Computed values

compound  case  theory  remark  result
gas-phase ligand exchange ScCp2Cl + BH3 → ScHCp2 + BH2Cl  -  r²SCAN-D4//ωB97X-D3(BJ)  not checked against measurements  H(products) − H(reactants) at 298 K 118.5 kJ mol⁻¹
gaseous GaMe(O2CH)  name: (formato)(methyl)gallium  ωB97X-D3(BJ)  -  vibrational zero-point energy 1.618 eV